Relaxed structures from a DFT study of these cases:
- a layer of atomic H on the Al/Ru-terminated RuAl(110) surface; 10.5 H atoms/nm²
- subsurface interstitial H under the Al/Ru-terminated RuAl(110) surface
- inward diffusion of H at the Al/Ru-terminated RuAl(110) surface
- outward diffusion of H at the Al/Ru-terminated RuAl(110) surface
- the transition state for diffusion of H into the Al/Ru-terminated RuAl(110) surface

They can include metastable forms, forms that only their symmetry keeps from distorting, and reference structures, such as a clean host or a free molecule. Many lattices were held, and may come from another functional. Learned potentials proposed many of the starting structures, and made any amorphous part.

A slab (36 Al, 8 H and 36 Ru atoms), relaxed in rev-vdW-DF2 with the first 24 atoms held:
80
Lattice="8.9748 0 0 -2.9916 8.4615 0 0 0 24.1" pbc="T T F"
Ru 4.487 0 5.5
Al 1.994 0.705 5.5
Ru -0.499 1.41 5.5
Al 5.983 2.115 5.5
Ru 3.49 2.821 5.5
Al 0.997 3.526 5.5
Ru -1.496 4.231 5.5
Al 4.986 4.936 5.5
Ru 2.493 5.641 5.5
Al 0 6.346 5.5
Ru -2.493 7.051 5.5
Al 3.989 7.756 5.5
Al 0 0 7.615
Ru 6.482 0.705 7.615
Al 3.989 1.41 7.615
Ru 1.496 2.115 7.615
Al -0.997 2.821 7.615
Ru 5.485 3.526 7.615
Al 2.992 4.231 7.615
Ru 0.499 4.936 7.615
Al -1.994 5.641 7.615
Ru 4.487 6.346 7.615
Al 1.994 7.051 7.615
Ru -0.499 7.756 7.615
Ru 4.487 0 9.717
Al 1.994 0.705 9.718
Ru -0.498 1.411 9.718
Al 5.984 2.114 9.716
Ru 3.49 2.819 9.716
Al 0.998 3.526 9.716
Ru 7.478 4.229 9.715
Al 4.986 4.937 9.717
Ru 2.493 5.642 9.714
Al 0 6.345 9.717
Ru -2.493 7.052 9.718
Al 3.989 7.756 9.719
Al 0.006 0.004 11.831
Ru 6.486 0.709 11.839
Al 3.99 1.41 11.834
Ru 1.497 2.12 11.838
Al -0.995 2.824 11.835
Ru 5.483 3.522 11.833
Al 2.996 4.234 11.825
Ru 0.503 4.935 11.834
Al -1.988 5.638 11.829
Ru 4.496 6.349 11.835
Al 2.002 7.052 11.826
Ru -0.492 7.755 11.834
Al 1.996 0.713 13.947
Ru 8.473 1.411 13.933
Ru 3.486 2.829 13.926
Ru 7.47 4.227 13.942
Al 4.981 4.942 13.942
Ru 2.497 5.639 13.935
Al -0.001 6.331 13.943
Ru -2.478 7.055 13.927
Al 3.991 7.75 13.945
Ru 1.5 8.456 13.924
Al 5.973 2.111 13.962
Al 0.983 3.529 13.957
Al 3.98 1.419 16.003
Al 7.946 2.816 16.005
Al 2.959 4.236 16.002
Al 6.977 5.64 16.001
Al 2.001 7.022 16.002
Al 5.978 8.453 16.001
Ru 6.471 0.695 16.112
Ru 1.49 2.099 16.111
Ru 5.461 3.529 16.112
Ru 4.552 6.36 16.148
Ru -0.459 7.778 16.081
Ru 0.515 4.952 16.17
H 1.593 0.524 17.066
H 5.648 2.005 17.073
H 0.538 3.388 17.083
H 4.465 4.824 17.095
H -0.479 6.198 17.08
H 3.547 7.519 17.092
H 1.589 5.335 17.376
H 5.623 6.73 17.361

A slab (36 Al, 8 H and 36 Ru atoms), relaxed in rev-vdW-DF2 with the first 24 atoms held:
80
Lattice="8.9748 0 0 -2.9916 8.4615 0 0 0 24.1" pbc="T T F"
Ru 4.487 0 5.5
Al 1.994 0.705 5.5
Ru -0.499 1.41 5.5
Al 5.983 2.115 5.5
Ru 3.49 2.821 5.5
Al 0.997 3.526 5.5
Ru -1.496 4.231 5.5
Al 4.986 4.936 5.5
Ru 2.493 5.641 5.5
Al 0 6.346 5.5
Ru -2.493 7.051 5.5
Al 3.989 7.756 5.5
Al 0 0 7.615
Ru 6.482 0.705 7.615
Al 3.989 1.41 7.615
Ru 1.496 2.115 7.615
Al -0.997 2.821 7.615
Ru 5.485 3.526 7.615
Al 2.992 4.231 7.615
Ru 0.499 4.936 7.615
Al -1.994 5.641 7.615
Ru 4.487 6.346 7.615
Al 1.994 7.051 7.615
Ru -0.499 7.756 7.615
Ru 4.485 0.001 9.717
Al 1.993 0.703 9.721
Ru -0.498 1.41 9.719
Al 5.984 2.114 9.712
Ru 3.488 2.818 9.717
Al 0.995 3.527 9.721
Ru -1.496 4.231 9.716
Al 4.986 4.936 9.71
Ru 2.491 5.64 9.716
Al -0.001 6.346 9.722
Ru 6.48 7.051 9.717
Al 3.987 7.757 9.713
Ru 6.481 0.706 11.828
Al 3.987 1.409 11.834
Ru 1.493 2.113 11.844
Al -0.998 2.822 11.828
Ru 5.478 3.525 11.824
Al 2.986 4.228 11.834
Ru 0.498 4.938 11.847
Al -1.993 5.64 11.826
Ru 4.484 6.342 11.823
Al 1.994 7.052 11.828
Ru -0.498 7.756 11.849
Al -2.992 8.46 11.831
Ru 4.493 0 13.934
Ru -0.494 1.416 13.927
Al 5.98 2.117 13.938
Ru 3.487 2.817 13.927
Ru -1.497 4.232 13.937
Al 4.98 4.927 13.938
Ru 2.499 5.646 13.932
Ru 6.482 7.045 13.934
Al 3.992 7.761 13.932
Al 1.994 0.699 13.963
Al 0.997 3.531 13.96
Al -0.004 6.344 13.962
Al 0.017 0 15.983
Al 4 1.407 16.031
Al -1.002 2.835 15.987
Al 2.997 4.238 16.03
Al -1.982 5.635 15.985
Al 2.008 7.056 16.026
Ru 6.508 0.706 16.095
Ru 1.505 2.122 16.105
Ru 5.458 3.518 16.111
Ru 4.501 6.355 16.096
Ru 0.545 4.941 16.158
Ru -0.46 7.775 16.158
H 1.555 0.526 17.078
H 6.385 2.261 17.083
H 0.524 3.389 17.082
H 5.404 5.085 17.083
H -0.475 6.171 17.095
H 4.399 7.895 17.089
H 1.608 5.315 17.378
H 0.607 8.15 17.375

A slab (36 Al, 8 H and 36 Ru atoms), relaxed in rev-vdW-DF2 with the first 24 atoms held:
80
Lattice="8.9748 0 0 -2.9916 8.4615 0 0 0 24.1" pbc="T T F"
Ru 4.487 0 5.5
Al 1.994 0.705 5.5
Ru -0.499 1.41 5.5
Al 5.983 2.115 5.5
Ru 3.49 2.821 5.5
Al 0.997 3.526 5.5
Ru -1.496 4.231 5.5
Al 4.986 4.936 5.5
Ru 2.493 5.641 5.5
Al 0 6.346 5.5
Ru -2.493 7.051 5.5
Al 3.989 7.756 5.5
Al 0 0 7.615
Ru 6.482 0.705 7.615
Al 3.989 1.41 7.615
Ru 1.496 2.115 7.615
Al -0.997 2.821 7.615
Ru 5.485 3.526 7.615
Al 2.992 4.231 7.615
Ru 0.499 4.936 7.615
Al -1.994 5.641 7.615
Ru 4.487 6.346 7.615
Al 1.994 7.051 7.615
Ru -0.499 7.756 7.615
Ru 4.488 0 9.719
Al 1.995 0.705 9.717
Ru 8.476 1.408 9.716
Al 5.983 2.116 9.717
Ru 3.49 2.82 9.714
Al 0.997 3.525 9.717
Ru -1.495 4.233 9.715
Al 4.985 4.935 9.717
Ru 2.492 5.641 9.719
Al 0.001 6.347 9.718
Ru -2.493 7.051 9.716
Al 3.988 7.755 9.718
Ru 6.478 0.705 11.835
Al 3.988 1.417 11.828
Ru 1.49 2.109 11.834
Al -0.997 2.82 11.827
Ru 5.492 3.531 11.834
Al 2.993 4.224 11.828
Ru 0.503 4.936 11.835
Al -1.989 5.644 11.83
Ru 4.488 6.341 11.839
Al 1.995 7.051 11.832
Ru -0.498 7.761 11.839
Al 5.979 8.458 11.83
Ru 4.485 0.008 13.928
Ru 8.464 1.404 13.93
Al 5.982 2.126 13.944
Ru 3.491 2.82 13.947
Al 1.001 3.515 13.944
Ru -1.482 4.236 13.93
Ru 2.497 5.633 13.928
Ru -2.492 7.051 13.925
Al 1.988 0.712 13.955
Al 4.994 4.929 13.956
Al 0.004 6.353 13.952
Al 3.986 7.749 13.952
Al 8.967 0 16.015
Al 3.962 1.418 15.987
Al -0.996 2.82 16.007
Al 3.021 4.223 15.987
Al -1.985 5.641 16.015
Al 1.995 7.051 15.982
Ru 6.457 0.691 16.099
Ru 0.525 4.949 16.099
Ru 4.504 6.357 16.109
Ru -0.513 7.746 16.109
Ru 1.432 2.122 16.171
Ru 5.551 3.518 16.171
H 2.43 0.904 17.085
H 5.472 1.958 17.095
H 1.511 3.683 17.094
H 4.553 4.738 17.085
H 0.414 6.485 17.069
H 3.577 7.617 17.07
H 0.358 1.776 17.39
H 6.626 3.865 17.389

A slab (36 Al, 8 H and 36 Ru atoms), relaxed in rev-vdW-DF2 with the first 24 atoms held:
80
Lattice="8.9748 0 0 -2.9916 8.4615 0 0 0 24.1" pbc="T T F"
Ru 4.487 0 5.5
Al 1.994 0.705 5.5
Ru -0.499 1.41 5.5
Al 5.983 2.115 5.5
Ru 3.49 2.821 5.5
Al 0.997 3.526 5.5
Ru -1.496 4.231 5.5
Al 4.986 4.936 5.5
Ru 2.493 5.641 5.5
Al 0 6.346 5.5
Ru -2.493 7.051 5.5
Al 3.989 7.756 5.5
Al 0 0 7.615
Ru 6.482 0.705 7.615
Al 3.989 1.41 7.615
Ru 1.496 2.115 7.615
Al -0.997 2.821 7.615
Ru 5.485 3.526 7.615
Al 2.992 4.231 7.615
Ru 0.499 4.936 7.615
Al -1.994 5.641 7.615
Ru 4.487 6.346 7.615
Al 1.994 7.051 7.615
Ru -0.499 7.756 7.615
Ru 4.487 0.002 9.717
Al 1.993 0.705 9.715
Ru -0.499 1.41 9.718
Al 5.984 2.115 9.715
Ru 3.49 2.819 9.717
Al 0.997 3.526 9.719
Ru 7.478 4.231 9.716
Al 4.986 4.937 9.715
Ru 2.493 5.641 9.715
Al 0 6.345 9.715
Ru -2.492 7.052 9.716
Al 3.989 7.756 9.719
Ru 6.482 0.709 11.837
Al 3.989 1.411 11.844
Ru 1.496 2.112 11.837
Al -0.996 2.823 11.827
Ru 5.479 3.524 11.832
Al 2.987 4.23 11.829
Ru 0.499 4.941 11.834
Al -1.994 5.641 11.826
Ru 4.487 6.342 11.834
Al 1.999 7.052 11.829
Ru -0.493 7.758 11.832
Al 5.982 8.46 11.826
Ru -0.499 1.411 13.928
Ru 3.487 2.833 13.931
Al 0.988 3.529 13.946
Ru 7.466 4.225 13.93
Al 4.986 4.946 13.948
Ru 2.493 5.641 13.931
Al 0 6.336 13.949
Ru -2.48 7.058 13.93
Al 3.998 7.753 13.946
Ru 1.499 8.449 13.931
Al 2.006 0.713 13.956
Al 5.972 2.108 13.957
Al 0.015 0.009 15.976
Al 3.99 1.41 16.023
Al 7.964 2.812 15.976
Al 2.978 4.269 16.044
Al -1.994 5.642 15.967
Al 2.009 7.015 16.043
Ru 6.461 0.698 16.104
Ru 1.518 2.123 16.103
Ru 5.455 3.513 16.103
Ru 0.501 4.934 16.149
Ru 4.487 6.349 16.148
Ru -0.468 7.77 16.103
H 1.577 0.558 17.057
H 6.402 2.264 17.057
H 0.488 3.372 17.072
H 5.471 5.134 17.069
H -0.483 6.15 17.069
H 4.499 7.91 17.072
H 1.477 5.275 17.421
H 3.512 6.006 17.421

A slab (36 Al, 8 H and 36 Ru atoms), relaxed in rev-vdW-DF2 with the first 24 atoms held:
80
Lattice="8.9748 0 0 -2.9916 8.4615 0 0 0 24.1" pbc="T T F"
Ru 4.487 0 5.5
Al 1.994 0.705 5.5
Ru -0.499 1.41 5.5
Al 5.983 2.115 5.5
Ru 3.49 2.821 5.5
Al 0.997 3.526 5.5
Ru -1.496 4.231 5.5
Al 4.986 4.936 5.5
Ru 2.493 5.641 5.5
Al 0 6.346 5.5
Ru -2.493 7.051 5.5
Al 3.989 7.756 5.5
Al 0 0 7.615
Ru 6.482 0.705 7.615
Al 3.989 1.41 7.615
Ru 1.496 2.115 7.615
Al -0.997 2.821 7.615
Ru 5.485 3.526 7.615
Al 2.992 4.231 7.615
Ru 0.499 4.936 7.615
Al -1.994 5.641 7.615
Ru 4.487 6.346 7.615
Al 1.994 7.051 7.615
Ru -0.499 7.756 7.615
Al 1.993 0.706 9.721
Ru -0.499 1.41 9.716
Al 5.984 2.114 9.711
Ru 3.489 2.819 9.716
Al 0.997 3.525 9.721
Ru 7.478 4.23 9.716
Al 4.984 4.936 9.714
Ru 2.491 5.642 9.717
Al -0.001 6.344 9.721
Ru -2.493 7.051 9.718
Al 3.989 7.756 9.713
Ru 1.493 8.459 9.717
Al 0.003 0.002 11.827
Ru 6.478 0.705 11.827
Al 3.988 1.406 11.836
Ru 1.501 2.119 11.847
Al -0.992 2.82 11.826
Ru 5.484 3.518 11.822
Al 2.996 4.233 11.827
Ru 0.506 4.936 11.847
Al -1.991 5.64 11.829
Ru 4.488 6.35 11.827
Al 1.996 7.052 11.836
Ru -0.495 7.755 11.842
Ru 8.471 1.409 13.936
Al 5.974 2.105 13.944
Ru 3.493 2.826 13.934
Ru 7.479 4.224 13.93
Al 4.987 4.938 13.922
Ru 2.496 5.637 13.937
Ru -2.49 7.055 13.921
Al 3.982 7.755 13.943
Ru 1.49 8.457 13.937
Al 1.987 0.708 13.958
Al 0.986 3.519 13.962
Al -0.006 6.338 13.96
Al 8.94 0 15.997
Al 3.973 1.42 16.02
Al 7.96 2.803 15.993
Al 2.978 4.222 16.021
Al -1.991 5.636 15.993
Al 1.988 7.035 16.019
Ru 6.448 0.695 16.12
Ru 5.499 3.548 16.092
Ru 4.52 6.333 16.089
Ru -0.505 7.759 16.105
Ru 1.529 2.111 16.158
Ru 0.527 4.95 16.16
H 1.527 0.564 17.08
H 5.578 2.018 17.085
H 0.529 3.35 17.089
H 4.543 4.773 17.09
H -0.42 6.181 17.077
H 3.615 7.58 17.077
H 2.595 2.483 17.377
H 1.596 5.323 17.376

A slab (36 Al, 8 H and 36 Ru atoms), relaxed in rev-vdW-DF2 with the first 24 atoms held:
80
Lattice="8.9748 0 0 -2.9916 8.4615 0 0 0 24.1" pbc="T T F"
Ru 4.487 0 5.5
Al 1.994 0.705 5.5
Ru -0.499 1.41 5.5
Al 5.983 2.115 5.5
Ru 3.49 2.821 5.5
Al 0.997 3.526 5.5
Ru -1.496 4.231 5.5
Al 4.986 4.936 5.5
Ru 2.493 5.641 5.5
Al 0 6.346 5.5
Ru -2.493 7.051 5.5
Al 3.989 7.756 5.5
Al 0 0 7.615
Ru 6.482 0.705 7.615
Al 3.989 1.41 7.615
Ru 1.496 2.115 7.615
Al -0.997 2.821 7.615
Ru 5.485 3.526 7.615
Al 2.992 4.231 7.615
Ru 0.499 4.936 7.615
Al -1.994 5.641 7.615
Ru 4.487 6.346 7.615
Al 1.994 7.051 7.615
Ru -0.499 7.756 7.615
Ru 4.488 -0.001 9.718
Al 1.993 0.705 9.701
Ru -0.499 1.411 9.719
Al 5.982 2.117 9.716
Ru 3.49 2.821 9.717
Al 0.995 3.53 9.719
Ru 7.477 4.231 9.719
Al 4.984 4.935 9.717
Ru 2.491 5.642 9.719
Al 0.001 6.342 9.718
Ru 6.48 7.05 9.719
Al 3.988 7.756 9.718
Ru 6.489 0.711 11.833
Al 4.002 1.418 11.834
Ru 1.506 2.101 11.817
Al -0.983 2.823 11.833
Ru 5.501 3.531 11.841
Al 3 4.228 11.835
Ru 0.508 4.94 11.847
Al -1.985 5.649 11.834
Ru 4.489 6.344 11.834
Al 2.002 7.057 11.835
Ru -0.495 7.775 11.817
Al 5.981 8.459 11.837
Ru 4.497 0.012 13.937
Ru 8.475 1.41 13.941
Ru 3.51 2.818 13.938
Al 1.058 3.441 13.909
Ru 7.464 4.224 13.95
Al 4.972 4.944 13.945
Al -0.009 6.446 13.91
Ru -2.492 7.053 13.936
Al 3.986 7.754 13.937
Al 1.995 0.707 13.954
Al 5.985 2.103 13.958
Ru 2.482 5.637 13.952
H -0.085 4.726 14.658
Al 8.958 0.003 16.023
Al 3.983 1.411 16.038
Al 7.939 2.775 16.047
Al 2.986 4.226 16.025
Al 6.95 5.65 16.047
Al 1.981 7.044 16.022
Ru 6.466 0.677 16.124
Ru 1.502 2.113 16.123
Ru 5.467 3.535 16.127
Ru 4.506 6.359 16.101
Ru -0.498 7.765 16.122
Ru 0.541 4.942 16.26
H 1.603 0.575 17.093
H 5.695 2.01 17.113
H 0.538 3.339 17.136
H 4.574 4.839 17.111
H -0.438 6.203 17.135
H 3.605 7.574 17.12
H 1.618 5.316 17.462

A slab (36 Al, 8 H and 36 Ru atoms), relaxed in rev-vdW-DF2 with the first 24 atoms held:
80
Lattice="8.9748 0 0 -2.9916 8.4615 0 0 0 24.1" pbc="T T F"
Ru 4.487 0 5.5
Al 1.994 0.705 5.5
Ru -0.499 1.41 5.5
Al 5.983 2.115 5.5
Ru 3.49 2.821 5.5
Al 0.997 3.526 5.5
Ru -1.496 4.231 5.5
Al 4.986 4.936 5.5
Ru 2.493 5.641 5.5
Al 0 6.346 5.5
Ru -2.493 7.051 5.5
Al 3.989 7.756 5.5
Al 0 0 7.615
Ru 6.482 0.705 7.615
Al 3.989 1.41 7.615
Ru 1.496 2.115 7.615
Al -0.997 2.821 7.615
Ru 5.485 3.526 7.615
Al 2.992 4.231 7.615
Ru 0.499 4.936 7.615
Al -1.994 5.641 7.615
Ru 4.487 6.346 7.615
Al 1.994 7.051 7.615
Ru -0.499 7.756 7.615
Ru 4.486 0 9.716
Al 1.993 0.705 9.716
Ru -0.5 1.412 9.717
Al 5.982 2.118 9.716
Ru 3.489 2.82 9.716
Al 0.996 3.527 9.719
Ru -1.496 4.231 9.716
Al 4.985 4.933 9.717
Ru 2.491 5.642 9.716
Al 0 6.344 9.719
Ru 6.481 7.05 9.718
Al 3.988 7.756 9.716
Al 0 0.001 11.825
Ru 6.483 0.711 11.831
Al 3.992 1.414 11.83
Ru 1.498 2.115 11.836
Al -0.991 2.824 11.832
Ru 5.494 3.527 11.842
Al 2.996 4.23 11.827
Ru 0.504 4.939 11.845
Al -1.989 5.642 11.832
Ru 4.49 6.345 11.83
Al 1.999 7.054 11.829
Ru -0.495 7.759 11.836
Ru 4.479 0.001 13.926
Ru 8.472 1.41 13.928
Ru 3.49 2.821 13.927
Al 1.002 3.516 13.946
Al 4.977 4.938 13.941
Ru 2.489 5.638 13.934
Al -0.004 6.354 13.948
Ru -2.494 7.056 13.921
Al 3.979 7.758 13.927
Al 1.987 0.708 13.951
Al 5.973 2.106 13.957
Ru 7.468 4.225 13.963
H -0.955 4.412 15.555
Al 3.977 1.422 16.024
Al 2.988 4.216 16.015
Al 1.963 7.043 16.011
Al 5.952 8.458 16.015
Ru 6.439 0.652 16.12
Ru 1.496 2.107 16.114
Al 7.941 2.641 16.08
Ru 5.472 3.541 16.117
Al 6.874 5.767 16.076
Ru 4.47 6.365 16.095
Ru -0.504 7.778 16.111
Ru 0.571 4.952 16.205
H 1.598 0.577 17.097
H 5.675 1.999 17.097
H 0.516 3.327 17.096
H 4.554 4.839 17.098
H -0.456 6.205 17.089
H 3.586 7.569 17.141
H 1.643 5.324 17.406

A slab (36 Al, 8 H and 36 Ru atoms), relaxed in rev-vdW-DF2 with the first 24 atoms held:
80
Lattice="8.9748 0 0 -2.9916 8.4615 0 0 0 24.1" pbc="T T F"
Ru 4.487 0 5.5
Al 1.994 0.705 5.5
Ru -0.499 1.41 5.5
Al 5.983 2.115 5.5
Ru 3.49 2.821 5.5
Al 0.997 3.526 5.5
Ru -1.496 4.231 5.5
Al 4.986 4.936 5.5
Ru 2.493 5.641 5.5
Al 0 6.346 5.5
Ru -2.493 7.051 5.5
Al 3.989 7.756 5.5
Al 0 0 7.615
Ru 6.482 0.705 7.615
Al 3.989 1.41 7.615
Ru 1.496 2.115 7.615
Al -0.997 2.821 7.615
Ru 5.485 3.526 7.615
Al 2.992 4.231 7.615
Ru 0.499 4.936 7.615
Al -1.994 5.641 7.615
Ru 4.487 6.346 7.615
Al 1.994 7.051 7.615
Ru -0.499 7.756 7.615
Ru 4.488 -0.001 9.717
Al 1.996 0.699 9.708
Ru -0.499 1.411 9.719
Al 5.983 2.118 9.716
Ru 3.49 2.819 9.716
Al 0.997 3.529 9.718
Ru -1.496 4.231 9.717
Al 4.985 4.934 9.719
Ru 2.491 5.642 9.718
Al -0.001 6.346 9.718
Ru 6.479 7.051 9.718
Al 3.988 7.756 9.719
Ru 6.485 0.714 11.834
Al 3.997 1.413 11.835
Ru 1.505 2.098 11.815
Al -0.985 2.825 11.831
Ru 5.498 3.527 11.841
Al 3.001 4.229 11.83
Ru 0.506 4.945 11.841
Al -1.988 5.648 11.827
Ru 4.488 6.346 11.834
Al 2.002 7.056 11.835
Ru -0.493 7.761 11.836
Al 5.98 8.46 11.838
Ru 4.483 -0.001 13.935
Ru -0.502 1.422 13.944
Ru 3.508 2.815 13.937
Al 1.072 3.484 13.875
Ru 7.455 4.232 13.945
Al 4.968 4.941 13.947
Ru 2.486 5.642 13.949
Al -0.006 6.363 13.949
Ru -2.492 7.054 13.932
Al 3.986 7.762 13.936
Al 1.989 0.709 13.954
Al 5.981 2.104 13.962
H -0.259 4.056 15.016
Al 8.949 0.005 16.018
Al 3.974 1.409 16.031
Al 2.975 4.233 16.019
Al 6.937 5.655 16.04
Al 1.977 7.051 16.027
Ru 6.454 0.663 16.126
Ru 1.496 2.128 16.117
Al 7.898 2.725 16.114
Ru 5.461 3.535 16.129
Ru 4.5 6.36 16.099
Ru -0.517 7.78 16.119
Ru 0.533 4.997 16.242
H 1.598 0.583 17.093
H 5.653 1.991 17.106
H 0.518 3.357 17.103
H 4.56 4.842 17.107
H -0.457 6.219 17.137
H 3.594 7.569 17.128
H 1.569 5.369 17.473

A slab (36 Al, 8 H and 36 Ru atoms), relaxed in rev-vdW-DF2 with the first 24 atoms held:
80
Lattice="8.9748 0 0 -2.9916 8.4615 0 0 0 24.1" pbc="T T F"
Ru 4.487 0 5.5
Al 1.994 0.705 5.5
Ru -0.499 1.41 5.5
Al 5.983 2.115 5.5
Ru 3.49 2.821 5.5
Al 0.997 3.526 5.5
Ru -1.496 4.231 5.5
Al 4.986 4.936 5.5
Ru 2.493 5.641 5.5
Al 0 6.346 5.5
Ru -2.493 7.051 5.5
Al 3.989 7.756 5.5
Al 0 0 7.615
Ru 6.482 0.705 7.615
Al 3.989 1.41 7.615
Ru 1.496 2.115 7.615
Al -0.997 2.821 7.615
Ru 5.485 3.526 7.615
Al 2.992 4.231 7.615
Ru 0.499 4.936 7.615
Al -1.994 5.641 7.615
Ru 4.487 6.346 7.615
Al 1.994 7.051 7.615
Ru -0.499 7.756 7.615
Ru 4.488 0 9.718
Al 1.993 0.709 9.72
Ru -0.497 1.41 9.721
Al 5.985 2.114 9.715
Ru 3.491 2.819 9.718
Al 0.999 3.521 9.721
Ru 7.478 4.228 9.717
Al 4.986 4.935 9.715
Ru 2.492 5.642 9.718
Al -0.001 6.345 9.704
Ru -2.494 7.053 9.718
Al 3.988 7.758 9.716
Al 0.002 0.001 11.838
Ru 6.488 0.711 11.833
Al 3.987 1.398 11.836
Al -0.995 2.826 11.837
Ru 5.476 3.516 11.832
Al 2.984 4.234 11.829
Ru 0.498 4.953 11.821
Al 6.976 5.633 11.83
Ru 4.488 6.346 11.823
Al 2.003 7.058 11.839
Ru -0.493 7.74 11.822
Ru 1.497 2.115 11.854
Al 1.995 0.606 13.924
Ru 3.524 2.833 13.928
Al 0.929 3.605 13.919
Ru 7.453 4.229 13.948
Al 4.977 4.95 13.934
Ru 2.495 5.642 13.944
Ru 6.474 7.037 13.931
Al 3.988 7.763 13.934
Ru 1.493 8.457 13.946
Ru -0.487 1.416 13.951
Al 5.993 2.093 13.957
Al -0.01 6.334 13.952
H 2.086 2.325 14.698
Al 7.926 2.823 16.015
Al 2.967 4.26 16.048
Al 6.958 5.615 16.022
Al 1.985 7.036 16.027
Al 5.964 8.449 16.023
Ru 6.472 0.684 16.124
Al 3.988 1.383 16.061
Ru 5.437 3.523 16.117
Ru 4.511 6.355 16.095
Ru -0.507 7.752 16.122
Ru 1.458 2.1 16.212
Ru 0.519 4.949 16.18
H 1.617 0.529 17.131
H 5.829 2.063 17.133
H 0.465 3.417 17.137
H 4.586 4.843 17.116
H -0.455 6.15 17.109
H 3.61 7.57 17.113
H 1.575 5.32 17.403

A slab (36 Al, 8 H and 36 Ru atoms), relaxed in rev-vdW-DF2 with the first 24 atoms held:
80
Lattice="8.9748 0 0 -2.9916 8.4615 0 0 0 24.1" pbc="T T F"
Ru 4.487 0 5.5
Al 1.994 0.705 5.5
Ru -0.499 1.41 5.5
Al 5.983 2.115 5.5
Ru 3.49 2.821 5.5
Al 0.997 3.526 5.5
Ru -1.496 4.231 5.5
Al 4.986 4.936 5.5
Ru 2.493 5.641 5.5
Al 0 6.346 5.5
Ru -2.493 7.051 5.5
Al 3.989 7.756 5.5
Al 0 0 7.615
Ru 6.482 0.705 7.615
Al 3.989 1.41 7.615
Ru 1.496 2.115 7.615
Al -0.997 2.821 7.615
Ru 5.485 3.526 7.615
Al 2.992 4.231 7.615
Ru 0.499 4.936 7.615
Al -1.994 5.641 7.615
Ru 4.487 6.346 7.615
Al 1.994 7.051 7.615
Ru -0.499 7.756 7.615
Al 2.002 0.7 9.717
Ru -0.488 1.417 9.728
Al 5.989 2.112 9.717
Ru 3.494 2.82 9.728
Al 1.001 3.538 9.716
Ru 7.477 4.232 9.718
Al 4.986 4.939 9.718
Ru 2.492 5.659 9.701
Al -0.003 6.343 9.723
Ru -2.49 7.049 9.719
Al 3.999 7.763 9.714
Ru 1.503 8.449 9.702
Ru 6.512 0.704 11.84
Al 4.067 1.321 11.807
Ru 1.456 2.106 11.824
Al 7.964 2.841 11.839
Ru 5.476 3.522 11.838
Al 2.996 4.347 11.801
Ru 0.503 4.943 11.85
Al -1.989 5.636 11.84
Ru 4.507 6.367 11.836
Al 2.006 7.058 11.841
Ru -0.49 7.754 11.849
Al -2.975 8.451 11.84
H 2.939 2.623 12.442
Ru -0.491 1.42 13.941
Al 4.991 4.948 13.944
Ru -2.483 7.052 13.94
Al 1.995 0.696 13.979
Al 5.989 2.105 13.959
Ru 3.516 2.834 13.998
Al 0.984 3.543 13.972
Ru 7.475 4.229 13.959
Ru 2.501 5.647 13.955
Al 0 6.337 13.967
Al 3.994 7.764 13.953
Ru 1.497 8.459 13.955
Al 8.968 0.013 16.02
Al 7.942 2.812 16.018
Al 6.972 5.623 16.022
Al 1.99 7.04 16.038
Ru 6.48 0.688 16.133
Al 3.983 1.385 16.067
Ru 1.502 2.12 16.127
Ru 5.447 3.527 16.126
Al 2.975 4.264 16.064
Ru 4.524 6.366 16.108
Ru -0.503 7.758 16.131
Ru 0.534 4.944 16.193
H 1.643 0.59 17.099
H 5.689 2.011 17.12
H 0.514 3.379 17.109
H 4.587 4.846 17.12
H -0.434 6.158 17.117
H 3.611 7.577 17.122
H 1.593 5.302 17.419

A slab (36 Al, 8 H and 36 Ru atoms), relaxed in rev-vdW-DF2 with the first 24 atoms held:
80
Lattice="8.9748 0 0 -2.9916 8.4615 0 0 0 24.1" pbc="T T F"
Ru 4.487 0 5.5
Al 1.994 0.705 5.5
Ru -0.499 1.41 5.5
Al 5.983 2.115 5.5
Ru 3.49 2.821 5.5
Al 0.997 3.526 5.5
Ru -1.496 4.231 5.5
Al 4.986 4.936 5.5
Ru 2.493 5.641 5.5
Al 0 6.346 5.5
Ru -2.493 7.051 5.5
Al 3.989 7.756 5.5
Al 0 0 7.615
Ru 6.482 0.705 7.615
Al 3.989 1.41 7.615
Ru 1.496 2.115 7.615
Al -0.997 2.821 7.615
Ru 5.485 3.526 7.615
Al 2.992 4.231 7.615
Ru 0.499 4.936 7.615
Al -1.994 5.641 7.615
Ru 4.487 6.346 7.615
Al 1.994 7.051 7.615
Ru -0.499 7.756 7.615
Al 3.955 7.745 9.633
Ru 4.482 0.001 9.729
Al 1.995 0.706 9.725
Ru 8.476 1.404 9.73
Al 5.982 2.118 9.711
Ru 3.488 2.819 9.719
Al 0.993 3.524 9.719
Ru 7.476 4.23 9.722
Al 4.986 4.933 9.712
Ru 2.489 5.639 9.726
Al -0.003 6.344 9.72
Ru 6.478 7.056 9.73
H 4.413 7.911 11.409
Al 3.972 1.419 11.848
Al -0.981 2.833 11.843
Ru 5.491 3.525 11.843
Al 2.99 4.221 11.841
Ru 0.508 4.939 11.849
Al -1.973 5.641 11.844
Al 1.997 7.047 11.846
Ru -0.469 7.75 11.85
Al 0.112 0.038 11.881
Ru 6.456 0.761 11.866
Ru 1.508 2.136 11.85
Ru 4.505 6.293 11.86
Ru -2.484 7.049 13.946
Al 1.999 0.708 13.974
Ru -0.5 1.419 13.952
Al 5.973 2.124 13.997
Ru 3.488 2.823 13.955
Al 0.994 3.535 13.969
Ru -1.495 4.228 13.959
Al 4.994 4.922 13.978
Ru 2.505 5.644 13.951
Al 0.003 6.335 13.969
Al 3.993 7.763 13.974
Ru 1.498 8.459 13.952
Al 8.965 0.006 16.028
Al 3.976 1.405 16.041
Al 7.944 2.818 16.031
Al 2.977 4.24 16.038
Al 6.978 5.622 16.029
Al 1.99 7.037 16.032
Ru 6.477 0.689 16.144
Ru 1.494 2.113 16.128
Ru 4.524 6.359 16.117
Ru -0.502 7.761 16.128
Ru 5.457 3.532 16.151
Ru 0.537 4.944 16.189
H 1.65 0.589 17.104
H 5.666 2.002 17.131
H 0.527 3.386 17.113
H 4.564 4.837 17.13
H -0.424 6.165 17.114
H 3.601 7.571 17.124
H 1.6 5.312 17.407
